First-principles data

Crystal; Symmetry; Functional; Enthalpy of formation [eV atom⁻¹]
MgCd2Hg2S2Te3; Cm; SevenNet-0 (machine-learned potential); -0.48